DFT results

Compound & Case & Method & Remark & Result \\
\hline
0.50 ML O/Mo(110) in the (2×1) phase (3-fold hollow sites) & reaction Hf(NMe2)4 → Hf(NMe2)3* + NMe2* (Hf(NMe2)4 = tetrakis(dimethylamido)hafnium), A = 1.12 nm², P = 10 Pa & transition-state theory on r2SCAN+rVV10 & this method missed its lab check on sticking probabilities; from a constrained structure, not a true saddle; the adsorbed molecule has a nearly broken bond; with estimated vibrations & log10 of the prefactor of the reaction from the adsorbed state in s⁻¹ (250 °C) 12.6; log10 of the rate constant of the reaction from the adsorbed state in s⁻¹ (250 °C) -22.6 \\
clean Co(0001) surface & reaction Ru(EtCp)2 → Ru(EtCp)* + EtCp* (Ru(EtCp)2 = bis(ethylcyclopentadienyl)ruthenium) at a full inhibitor layer of 3-hexyne (bound by hexyne → C6H9* + ½ H2; 3.4 per nm²), less one molecule per cell,, A = 1.47 nm², P = 10 Pa & transition-state theory on r2SCAN+rVV10 & not checked against measurements; from a constrained structure, not a true saddle; with estimated vibrations & log10 of the prefactor of the reaction from the adsorbed state in s⁻¹ (250 °C) 13.1; log10 of the rate constant of the reaction from the adsorbed state in s⁻¹ (250 °C) -13.5 \\
bare TiN(100) & reaction Hf(NMe2)4 → C8H23HfN4* + H* (by C-H scission, on the surface's metal atoms; Hf(NMe2)4 = tetrakis(dimethylamido)hafnium) at a full inhibitor layer of butylphosphonic acid (bound by BuPO3H2 → PC4H10O3* + ½ H2; 5.6 per nm²), 1.78 nm² cell, gas at 10 Pa & transition-state theory on r2SCAN+rVV10 & not checked against measurements; a surface atom is drawn up, over an unknown barrier; from a constrained structure, not a true saddle; its electronic state is in doubt; with estimated vibrations & log10 of the prefactor of the reaction from the adsorbed state in s⁻¹ (250 °C) 7.8; log10 of the rate constant of the reaction from the adsorbed state in s⁻¹ (250 °C) -81.0 \\
a-SiO$_2$ (4.1 OH/nm²) & reaction [C6H6N]* + MoO2Cl2 → Cl* + [C6H6N]MoO2Cl at a full inhibitor layer of aniline (bound by aniline + OH* → C6H6N* + H2O; 3.4 per nm²), less one molecule per cell,, A = 1.45 nm², P = 10 Pa & transition-state theory on r2SCAN+rVV10 & not checked against measurements; one patch of a glass that a learned potential made; the slab has a lower form; with estimated vibrations & log10 of the prefactor of the reaction from the adsorbed state in s⁻¹ (400 °C) 13.2; log10 of the rate constant of the reaction from the adsorbed state in s⁻¹ (400 °C) 1.3 \\
amorphous WO3 with 4.1 OH per nm² (a model of tungsten's native oxide) & reaction RuCpEt(CO)2 → Ru(C5H5)(CO)2* + Et* (RuCpEt(CO)2 = dicarbonyl(cyclopentadienyl)(ethyl)ruthenium), 1.46 nm² cell, gas at 10 Pa & transition-state theory on r2SCAN+rVV10 & this method missed its lab check on sticking probabilities; from a constrained structure, not a true saddle; one patch of a glass that a learned potential made; with estimated vibrations & log10 of the prefactor of the reaction from the adsorbed state in s⁻¹ (250 °C) 13.2; log10 of the rate constant of the reaction from the adsorbed state in s⁻¹ (250 °C) 5.1 \\
a-HfO$_2$ (6.7 OH/nm²) & reaction O-[C5H13O2Si]* + HfCp2Me2 → O-Hf(C5H5)2Me* + [C5H13O2Si]Me* (HfCp2Me2 = bis(cyclopentadienyl)dimethylhafnium) at a full inhibitor layer of trimethoxy(propyl)silane (bound by Si(nPr)(OMe)3 + H* → SiC5H13O2* + CH4O; 2.5 per nm²), less one molecule per cell,, A = 1.19 nm², P = 10 Pa & transition-state theory on r2SCAN+rVV10 & not checked against measurements; an unconfirmed saddle; one patch of a glass that a learned potential made; with estimated vibrations & log10 of the prefactor of the reaction from the adsorbed state in s⁻¹ (250 °C) 11.5; log10 of the rate constant of the reaction from the adsorbed state in s⁻¹ (250 °C) -9.9 \\
clean Ru(0001) surface & reaction Hf(MeCp)2Me(OMe) → Hf(MeCp)2(OMe)* + Me* (Hf(MeCp)2Me(OMe) = methoxo(methyl)bis(methylcyclopentadienyl)hafnium) at a full inhibitor layer of acetylacetone (enol) (bound by Hacac → C5H7O2* + ½ H2; 2.5 per nm²), A = 1.57 nm², P = 10 Pa & transition-state theory on r2SCAN+rVV10 & not checked against measurements; from a constrained structure, not a true saddle; with estimated vibrations & log10 of the prefactor of the reaction from the adsorbed state in s⁻¹ (250 °C) 10.4; log10 of the rate constant of the reaction from the adsorbed state in s⁻¹ (250 °C) 2.1 \\
clean Cu(111) surface & reaction Hf(NEtMe)4 → Hf(NEtMe)3* + NEtMe* (Hf(NEtMe)4 = tetrakis(ethylmethylamido)hafnium) at a full inhibitor layer of 3-hexyne (bound by hexyne → C6H9* + ½ H2; 2.7 per nm²), less one molecule per cell,, A = 1.48 nm², P = 10 Pa & transition-state theory on r2SCAN+rVV10 & not checked against measurements; the inhibitors move aside, over an unknown barrier; with estimated vibrations & log10 of the prefactor of the reaction from the adsorbed state in s⁻¹ (250 °C) 10.9; log10 of the rate constant of the reaction from the adsorbed state in s⁻¹ (250 °C) -9.7 \\
amorphous Si$_3$N$_4$ with surface densities of 4.3 NH$_2$ and 4.3 NH per nm² & reaction NH2* + APTES → C9H22NO3Si* + NH3 (APTES = (3-aminopropyl)triethoxysilane), A = 1.16 nm², P = 10 Pa & transition-state theory on r2SCAN+rVV10 & this method missed its lab check on sticking probabilities; crowded by its periodic images; its edge-sharing tetrahedra may be unusually reactive; one patch of a glass that a learned potential made; the slab has a lower form; with estimated vibrations & log10 of the prefactor of the reaction from the adsorbed state in s⁻¹ (250 °C) 13.9; log10 of the rate constant of the reaction from the adsorbed state in s⁻¹ (250 °C) -2.0 \\
a-Al$_2$O$_3$ (7.2 OH/nm²) & reaction PH2(tBu) → PH(tBu)* + H* (PH2(tBu) = (tert-butyl)phosphine), A = 1.11 nm², P = 10 Pa & transition-state theory on r2SCAN+rVV10 & this method missed its lab check on sticking probabilities; one patch of a glass that a learned potential made; the slab has a lower form; with estimated vibrations & log10 of the prefactor of the reaction from the adsorbed state in s⁻¹ (250 °C) 13.1; log10 of the rate constant of the reaction from the adsorbed state in s⁻¹ (250 °C) -10.7 \\
bare W(110) & reaction Hf(NMe2)4 → Hf(NMe2)3* + NMe2* (Hf(NMe2)4 = tetrakis(dimethylamido)hafnium) at a full inhibitor layer of pyridine (bound by pyridine → C5H4N* + ½ H2; 4.7 per nm²), less one molecule per cell,, 1.48 nm² cell, gas at 10 Pa & transition-state theory on r2SCAN+rVV10 & not checked against measurements; the inhibitors move aside, over an unknown barrier; with estimated vibrations & log10 of the prefactor of the reaction from the adsorbed state in s⁻¹ (250 °C) 8.2; log10 of the rate constant of the reaction from the adsorbed state in s⁻¹ (250 °C) -16.3 \\
a-TiO$_2$ (4.1 OH/nm²) & reaction HfCp2Cl2 → Hf(C5H5)2Cl* + Cl* (HfCp2Cl2 = dichlorobis(cyclopentadienyl)hafnium), A = 1.46 nm², P = 10 Pa & transition-state theory on r2SCAN+rVV10 & this method missed its lab check on sticking probabilities; one patch of a glass that a learned potential made & log10 of the prefactor of the reaction from the adsorbed state in s⁻¹ (250 °C) 12.6; log10 of the rate constant of the reaction from the adsorbed state in s⁻¹ (250 °C) 11.6 \\
Cu$_2$O(100) with 5.6×10¹⁴ cm⁻² bridging OH (copper native oxide model) & reaction O-[C6H11]* + Hf(NMe2)4 → O-Hf(NMe2)3* + [C6H11]NMe2 (Hf(NMe2)4 = tetrakis(dimethylamido)hafnium) at a full inhibitor layer of 3-hexyne (bound by hexyne + H* → C6H11*; 2.8 per nm²), A = 1.43 nm², P = 10 Pa & transition-state theory on r2SCAN+rVV10 & not checked against measurements; a higher saddle may lie on the way; from a constrained structure, not a true saddle; with estimated vibrations & log10 of the prefactor of the reaction from the adsorbed state in s⁻¹ (250 °C) 9.9; log10 of the rate constant of the reaction from the adsorbed state in s⁻¹ (250 °C) -17.5 \\
monoclinic ZrO$_2$($\bar{1}$11), hydroxylated (4.5 bridging OH per nm²) & reaction [C4H9S]* + HfCl4 → Cl* + [C4H9S]HfCl3 at a full inhibitor layer of butanethiol (bound by BuSH + OH* → C4H9S* + H2O; 3.0 per nm²), less one molecule per cell,, A = 1.33 nm², P = 10 Pa & transition-state theory on r2SCAN+rVV10 & not checked against measurements; from a constrained structure, not a true saddle; the products lie above the transition state; the top may be a constrained point on the way into the layer; with estimated vibrations & log10 of the prefactor of the reaction from the adsorbed state in s⁻¹ (250 °C) 13.1; log10 of the rate constant of the reaction from the adsorbed state in s⁻¹ (250 °C) -3.4 \\
clean (001) surface of C54-type TiSi$_2$ & reaction HfCp2Me2 → Hf(C5H5)2Me* + Me* (with further changes of bonds; HfCp2Me2 = bis(cyclopentadienyl)dimethylhafnium), A = 1.57 nm², P = 10 Pa & transition-state theory on r2SCAN+rVV10 & this method missed its lab check on sticking probabilities; a lower path may exist; a lower, reacted state exists; the slab has a lower form; with estimated vibrations & log10 of the prefactor of the reaction from the adsorbed state in s⁻¹ (250 °C) 10.8; log10 of the rate constant of the reaction from the adsorbed state in s⁻¹ (250 °C) 4.1 \\
amorphous Ta2O5 with 4.7 OH per nm² & reaction [C4H12NSi]* + Ru(tmm)(CO)3 → [C4H12NSi]Ru(tmm)(CO)2* + CO (Ru(tmm)(CO)3 = tricarbonyl(trimethylenemethane)ruthenium) at a full inhibitor layer of bis(dimethylamino)dimethylsilane (bound by SiMe2(NMe2)2 + H* → SiC4H12N* + C2H7N; 3.1 per nm²), less one molecule per cell,, 1.27 nm² cell, gas at 10 Pa & transition-state theory on r2SCAN+rVV10 & not checked against measurements; an unconfirmed saddle; one patch of a glass that a learned potential made; the slab has a lower form; with estimated vibrations & log10 of the prefactor of the reaction from the adsorbed state in s⁻¹ (250 °C) 12.9; log10 of the rate constant of the reaction from the adsorbed state in s⁻¹ (250 °C) -5.2 \\
native oxide of molybdenum, modeled as amorphous MoO$_3$ with 4.1 OH per nm² & reaction SiMe3(NMe2) → SiMe3* + NMe2* (SiMe3(NMe2) = (dimethylamino)trimethylsilane), A = 1.46 nm², P = 10 Pa & transition-state theory on r2SCAN+rVV10 & this method missed its lab check on sticking probabilities; a lower, reacted state exists; an electron probably moves on adsorption; one patch of a glass that a learned potential made; the adsorbed molecule is an ion; with estimated vibrations & log10 of the prefactor of the reaction from the adsorbed state in s⁻¹ (250 °C) 10.6; log10 of the rate constant of the reaction from the adsorbed state in s⁻¹ (250 °C) -0.4 \\